DFT results

- ZnInGaO4 [No. 160], Mn_Ga center, ordered host lattice, charge-neutral defect, N↑ − N↓ = 4: r²SCAN Mn self-force constant along the softest principal axis 15.4 eV/Å², Mn self-force constant in the principal direction of intermediate stiffness 15.4 eV/Å², largest eigenvalue of the on-site force-constant matrix of Mn 23.9 eV/Å²